Computed values

[RPBE on rescaled r2SCAN geometries] TiN (#225), free-standing (100) nanofilm (thickness 1.06 nm), 5 atomic layers thick, top surface covered by an ordered hydrogen overlayer at 5.6 atoms nm⁻² (remark: this method missed its lab check on elements' work functions): work function (mean of the top and bottom faces) = 4.02 eV
[RPBE on rescaled r2SCAN geometries] PtAl2 (#225), free-standing (110) nanofilm (thickness 1.88 nm), 9-layer slab (remark: this method missed its lab check on elements' work functions): work function = 4.40 eV
[r2SCAN+rVV10] initially bare Pd(111), after adsorbing 7.6 Br per nm², 0.79 nm² cell (remark: a rebuilt layer, which a real surface needn't reach; its electronic state is in doubt; r2SCAN+rVV10's magnetism here may be an artefact; this method missed its lab check on level shifts): work function = 5.51 eV, change in work function from the unmodified surface = 0.25 eV
[RPBE//r2SCAN+rVV10] initially bare Ag(100), after adsorbing 9.0 F per nm², 1.33 nm² cell (remark: r2SCAN+rVV10 missed its lab check on level shifts): work function = 6.62 eV, change in work function from the unmodified surface = 2.58 eV
[r2SCAN meta-GGA] Ta2N (#164), free-standing (0001) nanofilm (thickness 0.98 nm), atomic layers: 6, termination: Ta on N (both surfaces), as-cut outer layer spacing: 1.26 Å (remark: this method missed its lab check on elements' work functions): work function = 4.94 eV
[RPBE on rescaled r2SCAN geometries] OsSi (#221), free-standing wire, 0.97 nm across and running along [110],, 24 atoms per unit cell, composition Os12Si12 (remark: this method missed its lab check on elements' work functions): work function = 4.44 eV
[PBEsol on rescaled r2SCAN geometries] Os2Al3 (#139), free-standing (001) nanofilm (thickness 2.83 nm), atomic layers: 20, termination: Al on Os (both surfaces), as-cut outer layer spacing: 1.26 Å (remark: this method missed its lab check on elements' work functions): work function = 3.29 eV
[r2SCAN meta-GGA] WC (#187), free-standing wire, 1.49 nm across and running along [10-10],, 84 atoms per unit cell, composition W42C42 (remark: this method missed its lab check on elements' work functions; magnetic here, unlike the bulk, perhaps spuriously): work function = 4.37 eV
[rev-vdW-DF2] an adlayer of iPr-dad on Ni/Si-terminated NiSi(010) (axes b < a < c), 1.73 nm² cell, iPr-dad: 1,4-diisopropyl-1,4-diazabutadiene (remark: the surface itself rearranges; a forced packing, past saturation): work function (3.5 per nm²) = 3.13 eV, mean Bader charge per adsorbate (3.5 per nm²) = -1.26 e
[rev-vdW-DF2//r2SCAN+rVV10] initially clean Rh(111) after adsorption of 4.0 I atoms per nm², 0.75 nm² surface cell (remark: r2SCAN+rVV10 missed its lab check on level shifts; r2SCAN+rVV10's magnetism here may be an artefact): work function = 4.45 eV, change in work function from the unmodified surface = -1.00 eV
[rev-vdW-DF2] an adlayer of CN on Al/Cu-terminated θ-CuAl2(101), 1.41 nm² cell: work function (0.7 per nm²) = 4.74 eV, mean Bader charge per adsorbate (0.7 per nm²) = -0.89 e
[r2SCAN meta-GGA] NbP (#109), free-standing (100) nanofilm (thickness 0.67 nm), 4 atomic layers thick, top surface covered by an ordered nitrogen overlayer at 2.6 atoms nm⁻² (remark: this method missed its lab check on elements' work functions; magnetic here, unlike the bulk, perhaps spuriously): work function (mean of the top and bottom faces) = 4.87 eV
[RPBE on rescaled r2SCAN geometries] Pd2Al3 (#164), free-standing wire, 0.64 nm across and running along [10-10],, 15 atoms per unit cell, composition Al9Pd6 (remark: this method missed its lab check on elements' work functions; partly reconstructed from the ideal cut): work function = 4.15 eV
[r2SCAN meta-GGA] Ru2Al3 (#139), free-standing (110) nanofilm (thickness 1.31 nm), 6-layer slab (remark: this method missed its lab check on elements' work functions): work function = 4.60 eV
[RPBE//r2SCAN+rVV10] initially bare Mo(100), after adsorbing 20.2 H per nm², 0.79 nm² cell (remark: r2SCAN+rVV10 missed its lab check on level shifts; r2SCAN+rVV10's magnetism here may be an artefact): work function = 5.17 eV, change in work function from the unmodified surface = 1.26 eV
[RPBE on rescaled r2SCAN geometries] TaSi2 (#180), free-standing wire, 1 nm across and running along [0001],, 36 atoms per unit cell, composition Ta12Si24 (remark: this method missed its lab check on elements' work functions; partly reconstructed from the ideal cut): work function = 4.38 eV
[RPBE on rescaled r2SCAN geometries] Mo3Al (Pm-3n), free-standing 0.97 nm diameter [100] nanowire, 24 atoms per repeat, as Al6Mo18 (remark: this method missed its lab check on elements' work functions): work function = 4.03 eV
[rev-vdW-DF2] an adlayer of cod on Ir(100), 1.86 nm² cell, cod: 1,5-cyclooctadiene (remark: a forced packing, past saturation): work function (3.8 per nm²) = 4.17 eV, mean Bader charge per adsorbate (3.8 per nm²) = -0.18 e, work function (4.3 per nm²) = 4.02 eV, mean Bader charge per adsorbate (4.3 per nm²) = -0.18 e
[RPBE on rescaled r2SCAN geometries] Ni2Si (#62), free-standing (010) nanofilm (thickness 0.92 nm), 5-layer slab (remark: this method missed its lab check on elements' work functions): work function = 4.77 eV
[RPBE//r2SCAN+rVV10] initially clean Au(100) after adsorption of 5.9 F atoms per nm², 1.34 nm² surface cell (remark: r2SCAN+rVV10 missed its lab check on level shifts): work function = 6.77 eV, change in work function from the unmodified surface = 1.92 eV